First-principles data

Calculations on gaseous V(OiPr)2 (name: diisopropoxovanadium) with B2GP-PLYP-D3(BJ)//ωB97X-D3(BJ) (remark: not checked against measurements) yield a vertical ionisation energy (VIE) of 6.98 eV and an adiabatic IE of 6.78 eV.
Calculations on gaseous BrF4 (name: bromine tetrafluoride) with PBE0-D3(BJ)//ωB97X-D3(BJ) (remark: not checked against measurements) yield a vertical ionisation energy (VIE) of 12.37 eV, an adiabatic IE of 10.92 eV, a vertical electron affinity (VEA) of 3.82 eV, an adiabatic electron affinity of 5.16 eV and a vertical electron detachment energy of the anion of 5.73 eV.
Calculations on gaseous Rh(allyl)2 (name: bis(allyl)rhodium) with ωB97M-V//ωB97X-D3(BJ) (remark: not checked against measurements; spin-contaminated) yield a vertical ionisation energy (VIE) of 7.38 eV.
Calculations on gaseous GaMe2(CF3) (name: dimethyl(trifluoromethyl)gallium) with ωB97M-V//ωB97X-D3(BJ) yield a vertical ionisation energy (VIE) of 10.37 eV.
With B2GP-PLYP-D3(BJ)//ωB97X-D3(BJ), we obtain for gaseous RuMe (name: methylruthenium) (remark: not checked against measurements) a vertical ionisation energy (VIE) of 7.48 eV, a vertical electron affinity (VEA) of 0.57 eV, an adiabatic electron affinity of 0.59 eV and a vertical electron detachment energy of the anion of 0.57 eV.
Calculations on gaseous BHCl (name: chlorohydridoboron) with r2SCAN-D4//ωB97X-D3(BJ) (remark: not checked against measurements) yield a vertical ionisation energy (VIE) of 8.89 eV, a vertical electron affinity (VEA) of 0.21 eV, an adiabatic electron affinity of 0.44 eV and a vertical electron detachment energy of the anion of 0.98 eV.
With PBE0-D3(BJ)//ωB97X-D3(BJ), we obtain for gaseous BH2(CF3) (name: (trifluoromethyl)borane) a vertical ionisation energy (VIE) of 12.70 eV and an adiabatic IE of 11.39 eV.
With CCSD(T)//ωB97X-D3(BJ), we obtain for gaseous SnI3 (name: tin triiodide) (remark: not checked against measurements) a vertical ionisation energy (VIE) of 8.13 eV, an adiabatic IE of 7.64 eV and an adiabatic electron affinity of 3.91 eV.
With ωB97M-V//ωB97X-D3(BJ), we obtain for gaseous GaH2F (name: fluorodihydridogallium) a vertical ionisation energy (VIE) of 11.77 eV.
With r2SCAN-D4//ωB97X-D3(BJ), we obtain for gaseous TaCl2(NH2) (name: amidodichlorotantalum) (remark: not checked against measurements; a ground state's spin is unsure) a vertical ionisation energy (VIE) of 7.39 eV, an adiabatic IE of 6.84 eV, a vertical electron affinity (VEA) of 0.66 eV, an adiabatic electron affinity of 0.73 eV and a vertical electron detachment energy of the anion of 0.94 eV.
With ωB97M-V//ωB97X-D3(BJ), we obtain for gaseous GeMe3(OiPr) (name: isopropoxytrimethylgermane) (remark: not checked against measurements) a vertical ionisation energy (VIE) of 9.13 eV and an adiabatic IE of 8.67 eV.
With PBE0-D3(BJ)//ωB97X-D3(BJ), we obtain for gaseous ZnH(NH2) (name: amidohydridozinc) (remark: not checked against measurements) a vertical ionisation energy (VIE) of 9.13 eV and an adiabatic IE of 8.86 eV.